Computed values

SnS-type SnSiSeTe monolayer with an upper Si–Te sublayer and a lower Sn–Se sublayer, uniform switching path, fixed lattice constants by DFT-LDA (remark: not checked against measurements) → transition barrier between opposite polarization states 7.11 meV per 4-atom cell
perovskite NaTaO3, (001) film at +2% biaxial strain, space group P1, pseudocubic axes a ≤ b by r2SCAN+rVV10 (remark: not checked against measurements) → unit cell parameter a 3.945 Å, lattice parameter b 3.945 Å, cell length c 3.843 Å, unit-cell volume per formula unit (V/Z) 59.79 Å^3, ⟨B–X–B⟩ angle (B = octahedral cation, X = bridging anion) 158.7 degrees, maximum lattice angle deviation from 90° 0.4 degrees
OH/H-terminated Ge(100)-(2×1), one OH and one H per dimer with the OH all on one side of the row, with 3.1 OH per nm² replaced by Cl, 1.28 nm² supercell by RPBE//r2SCAN+rVV10 (remark: r2SCAN+rVV10 missed its lab check on level shifts) → ΔE_vac vs. the unmodified surface (referenced to the potential deep in the slab) 0.86 eV
surface-bound CH₃NH on aluminum-terminated NiAl(100) by rev-vdW-DF2 → d(N_ads–Al_surf), shortest 2.01 Å, C–H bond length in the adsorbate 1.10 Å, C–N bond length in the adsorbate 1.48 Å, N–H bond length in the adsorbate 1.03 Å
the aqueous oxidation of the Si-H bond of SiH2(SiH3)-H (a cluster model of silicon) by H2O2 with F⁻, 3 further explicit waters, etchant at 1 mol/L, its parts already together, multistep oxidation by r2SCAN-D4/SMD//B3LYP-D4 (remark: this method missed its lab check) → ΔG of the reactant complex vs. separated reactants (25 °C) 25.2 kJ/mol, ΔG of TS1 for Si-F bond formation at 25 °C with respect to the separate reactants 61.6 kJ/mol, Gibbs free energy change for forming the intermediate adduct from the separated reactants at 25 °C 56.1 kJ/mol, ΔG(25 °C) for separated reactants → TS2 (Si–H and O–O cleavage with H–O formation and H transfer) 81.3 kJ/mol, G(product complex) − G(separated reactants) at 25 °C -391.0 kJ/mol
an O vacancy with added H near the interface of amorphous SiO2 on monolayer MoS2, 1.8 Å into the amorphous SiO2 from interface 1 by HISS (remark: one site in one model; includes a wider rearrangement of the stack; not checked against measurements) → binding energy Eb referenced to an isolated H atom, positive for a bound state, with the defect charge unchanged at +1 4.26 eV, binding energy Eb referenced to an isolated H atom, positive for a bound state, with the defect charge unchanged at 0 1.95 eV, energy released on binding a free H atom, Fermi level at the valence band maximum of monolayer MoS₂ 3.08 eV, energy released on binding a free H atom, Fermi level at the conduction band minimum of monolayer MoS₂ 1.95 eV
gas-phase dissociative ionization e⁻ + MgCp(iPr) → MgCp + iPr⁺ + 2 e⁻ by CCSD(T)//ωB97X-D3(BJ) (remark: not checked against measurements) → reaction threshold energy from thermochemistry at 0 K 9.68 eV
a 6-layer stack of MoS2 in AbA BcB AbA CaC BcB CaC stacking, sites lettered from the bottom, anions in capitals by optB86b-vdW (remark: not checked against measurements; this method probably binds layers somewhat too strongly) → Eb per interface 25.23 meV/Å^2
interstitial H near the interface of orthorhombic Hf0.5Zr0.5O2(100) on amorphous SiO2, 2.3 Å into the orthorhombic Hf0.5Zr0.5O2 from interface 1, bonded to 1 O at charge +1, bonded to 1 Si at charge -1 by HISS (remark: one site in one model; its depth differs with its charge; the same calculation in HSE06 missed its lab check) → Et − EV (+1/-1, o-Hf₀.₅Zr₀.₅O₂) 4.14 eV
bare Al(111) surface, band of the symmetric C-H stretch of CH3 bonded to Al (one mode per cell) at the reacting site after the step SiMe3* → SiMe2* + Me* (earlier: SiMe3(NMe2) dissociates at its bond to NMe2), 1.1 nm² surface cell by r2SCAN+rVV10 (remark: the product may have lower forms) → mean length of the bonds involved in the stretch 1.097 Å, Cartesian interatomic force constant along the bond 29.5 eV/Å²
the gas-phase protolysis MoCp2Cl2 + HI → MoCpCl2I + CpH by ωB97X-D3(BJ) → S(TS) − S(reactants) at 298 K and 1 bar, triplet path, step 2 of 2, reactants at infinite separation -140.3 J/(mol K), zero-point contribution to the transition-state enthalpy relative to the separated reactants, triplet path, step 2 of 2 10.5 kJ/mol
zinc-blende gallium monophosphide, cadmium incorporated on the gallium sublattice adjacent to a hydrogen interstitial defect (Cd_{Ga}–Hᵢ), lowest-energy structure taken separately for each charge by HSE06 hybrid DFT (remark: the pair may not be bound; not checked against measurements) → (0/-2) charge transition level above the VBM at -1.5% hydrostatic volume change 1.943 eV, (0/-2) charge transition level above the VBM at +1.5% hydrostatic volume change 1.986 eV, (0/-2) transition level above the valence band maximum under +2% biaxial (001) in-plane strain, for the lowest-energy orientation 1.867 eV, (0/-2) charge transition level above the VBM at -1% strain under uniaxial stress along [110], most favorable defect orientation 1.894 eV, (0/-2) charge transition level above the VBM at +1% strain under uniaxial stress along [110], most favorable defect orientation 1.940 eV
tetragonal Ti₂CN (space group I4₁/amd), zinc diffusion by exchange with a vacancy, ordered-alloy cell, substitutional defect at Ti as a complex with a Ti monovacancy by RPBE on r2SCAN geometries (remark: the same calculation in r2SCAN missed its lab check) → activation energy of diffusion at a fixed vacancy concentration 3.65 eV
pristine β-Si₃N₄(0001), etch step PF3(g) → F (on 1 Si) + PF2 (on 1 N and 1 Si) (PF3 breaking its P-F bond), cell area 1.50 nm² by r2SCAN+rVV10 (remark: the path starts from an adduct; the saddle covers only a later part of the step; the surface is metastable, as it has a lower form) → zero-point vibrational energy (ZPVE) correction to the barrier height from the adsorbed state 0.00 eV
Hf_1 on Ag(100) by r2SCAN+rVV10 → energy change on exchange with a surface atom -1.487 eV
third transition state in the aqueous oxidation of the Ge-Si bond of Ge(SiH3)(OH)2-SiH3 (a cluster model of SiGe) by H2O2 with NH3, 3 further explicit waters, etchant at 1 mol/L, its parts already together, multistep oxidation; at this point: Ge-O forms, O-O breaks and H transfer by ωB97M-V/SMD//B3LYP-D4 → Ge-Si Wiberg bond order (bond to the leaving group) 0.25, IAO net charge q(Ge) of the central atom 0.52 e, IAO-derived partial atomic charge on the Si being displaced 0.90 e, Ge-O WBO (bond being formed) 0.11
amorphous In-Zn oxide (In:Zn = 1:3), O atom (bonded to 2 In and 1 Zn; 2.90 Å from the defect) at an O vacancy holding one H (charge +1; as H on metal; the missing O was bonded to 4 Zn; nearest metals Zn at 1.9 Å, Zn at 2.0 Å, Zn at 2.1 Å, Zn at 2.7 Å and Zn at 3.4 Å) by HSE06 on r2SCAN geometries (remark: such values missed their lab check; a learned potential made the glass) → NQCC C_Q for ¹⁷O 4.39 MHz
wurtzite gallium mononitride (space group P6₃mc), sulfur incorporated on the nitrogen sublattice adjacent to a nitrogen vacancy (S_{N}–V_{N}), total magnetic moment 0 μB for q = +2 and 1 μB for q = +1 by r2SCAN meta-GGA (remark: the pair isn't bound at some charges; this method missed its lab check) → ε(+2/+1) − Ev 1.74 eV, Ec − ε(+2/+1) 0.63 eV
product complex for the gas-phase ligand-exchange reaction RuOF₄ + Zn(C₂H₅)₂ → RuO(C₂H₅)F₃ + Zn(C₂H₅)F, spin singlet by ωB97X-D3(BJ) → Ru–F separation for the bond that undergoes scission in the reaction 2.06 Å, Ru–F Mayer BO (bond cleaved in the reaction) 0.48, Zn–C separation for the bond that undergoes scission in the reaction 4.17 Å, Zn–C Mayer BO (bond cleaved in the reaction) 0.00, Ru–C distance (bond formed in the reaction) 2.09 Å, bond order (Mayer) of the Ru–C bond formed on going from reactants to products 0.92
second intermediate state on the reaction path for Si–O bond rupture by HF in water-solvated Si(OH)F₂-OSiH₃ (cluster model for SiO₂), 2 further explicit waters, etchant at 1 mol/L, associative path; at this point: adduct by B3LYP-D4/C-PCM → d(Si–O) for the bond to the leaving group 1.854 Å
bare (111) facet of CuO, reaction CuCl2(NH3)2* + 2 H* (on O) → Cu vacancy holding 2 H + CuCl2(NH3)2(g) at a top Cu atom (originally bonded to 3 O), 1.39 nm² supercell by HSE06-D3(BJ)//r2SCAN+rVV10 (remark: not checked against measurements; a state may be metastable; an electron also moves, which the equation doesn't show; another spin state is close in energy; r2SCAN+rVV10 distorts this crystal's cell) → desorption energy of the volatile etch product 1.91 eV
Σ5 (310) symmetric tilt grain boundary about the [001] axis in L12 Al₃Sc, with Ni substituting for Al, solute coverage of 0.95 nm⁻² by DFT (PBEsol) (remark: not checked against measurements) → minimum E_seg with respect to an equivalent bulk Al₃Sc site (negative if bound) -1.09 eV
gaseous Ca(allyl), name: (allyl)calcium by binary-encounter-Bethe (BEB) theory on G0W0 levels//ωB97X-D3(BJ) (remark: not checked against measurements) → total electron-impact ionization cross section Q_ion(8 eV) 1.75 Å², total electron-impact ionization cross section Q_ion(10 eV) 3.26 Å², total electron-impact ionization cross section Q_ion(12 eV) 4.45 Å², total electron-impact ionization cross section Q_ion(15 eV) 6.22 Å², total electron-impact ionization cross section Q_ion(20 eV) 8.79 Å², total electron-impact ionization cross section Q_ion(30 eV) 11.8 Å²
low quartz (silicon(IV) oxide), carbon incorporated on the silicon sublattice adjacent to a lithium interstitial defect (C_{Si}–Liᵢ), charge 0, spin 1/2, about C1 symmetry, nucleus: Si with 4 O at 1.61 to 1.64 Å, 2.66 Å from the atom with the most spin by r2SCAN on HSE06 geometries (remark: the isotropic part lacks core polarization) → A_iso(²⁹Si) -11.4 MHz, axial spin-dipolar term b of the ²⁹Si A-tensor (A∥ = a_iso + 2b) -1.88 MHz
a-Ga-Zn-O (cation ratio Ga:Zn = 5:1), O atom (of a hydroxyl; neighbours Ga at 2.06 Å (which has 6 O), Zn at 2.07 Å (4 O), Ga at 2.25 Å (5 O); H at 0.971 Å; 0.97 Å from the defect) at interstitial H (charge +1; as a hydroxyl; nearest metals Ga at 2.3 Å, Zn at 2.3 Å, Ga at 2.6 Å, Ga at 2.7 Å and Ga at 2.8 Å) by r2SCAN ΔSCF (remark: a learned potential made the glass; includes a lasting rearrangement of the glass; without the cell's charged background, about 0.2 eV higher per unit of positive charge) → core-electron binding energy shift ΔCEBE of O 1s from the O mean in the defect-free film 1.14 eV
aq. H₂SO₅ oxidation of Si(OH)₃-GeH₃ (Si-Ge bond, SiGe cluster model), microsolvated by 3 additional waters, 1 M etchant with its components preassociated, oxidation via a stepwise route by B3LYP-D4/C-PCM (remark: this method missed its lab check; ωB97M-V's barriers for Ge and SiGe are far above those from measured etch rates) → increase in Gibbs energy at 25 °C across the pair of points setting the barrier in ωB97M-V 66.6 kJ/mol
tetragonal TiAl₃ (titanium trialuminide) (space group I4/mmm), phosphorus interstitial defect (Pᵢ), ground-state configuration, 5 Al and 4 Ti around P, matrix Al forced out of lattice positions by r2SCAN meta-GGA → QTAIM atomic charge q(P) -3.01 e, P Bader volume 25.2 Å^3
single Ti interstitial in silicon-rich amorphous SiN:H with 13% H content, ground-state site in each structural model, averaged over models by r2SCAN meta-GGA (remark: not checked against measurements; the glass is a bond-switching model) → ε(+2/+1) − Ev 0.38 eV, ε(+1/0) − Ev 0.89 eV
InGaZnO₄ (amorphous), O atom (bonded to 2 In and 2 Ga; 2.76 Å from the defect) at an O vacancy holding one H (charge -1; as H on metal; the missing O was bonded to 3 In and 1 Zn; nearest metals In at 2.1 Å, In at 2.1 Å, In at 2.4 Å, Zn at 2.4 Å and Zn at 3.0 Å) by r2SCAN meta-GGA (remark: such values missed their lab check; a learned potential made the glass; it may ionize in a larger cell; metals trap two of the electrons, and in HSE06 such forms are almost never as stable as charge +1) → NQCC C_Q for ¹⁷O 3.16 MHz, asymmetry ηQ of the quadrupole coupling tensor 0.36
amorphous In-Zn oxide (In:Zn = 1:5), In atom (bonded to 4 O; to 5 O without the defect; 2.63 Å from the defect) at an O vacancy (charge 0; the missing O was bonded to 1 In and 3 Zn; nearest metals Zn at 1.3 Å, Zn at 1.5 Å, Zn at 2.1 Å, In at 2.6 Å and In at 3.4 Å) by HSE06 on r2SCAN geometries (remark: such values missed their lab check, which had only other elements; a learned potential made the glass; includes a lasting rearrangement of the glass; the sign means little, as η is near 1) → ¹¹⁵In NQCC (C_Q) -266 MHz
one chlorine atom on suspended defect-free monolayer 1H-MoS₂ by HSE06-D3(BJ) on r2SCAN+rVV10 geometries (remark: r2SCAN+rVV10 missed the one such barrier measured; bonds of the sheet break open; new bonds form within the sheet; the atom probably desorbs more easily than it passes; partly strain, at r2SCAN+rVV10's lattice constant) → permeation barrier across the sheet relative to the landing site 7.58 eV
the gas-phase protolysis SiF2(CH3)2 + HF → SiF3CH3 + CH4 by transition-state theory with Eckart tunneling on PW6B95-D3(BJ)//ωB97X-D3(BJ) (remark: the same calculation in ωB97M-V missed its lab check on rates) → log₁₀ of the rate coefficient in cm³ molecule⁻¹ s⁻¹ at 100 °C in the high-pressure limit -31.8, log₁₀ of the rate coefficient in cm³ molecule⁻¹ s⁻¹ at 200 °C in the high-pressure limit -27.9, log₁₀ of the rate coefficient in cm³ molecule⁻¹ s⁻¹ at 300 °C in the high-pressure limit -25.4, log₁₀ of the rate coefficient in cm³ molecule⁻¹ s⁻¹ at 400 °C in the high-pressure limit -23.5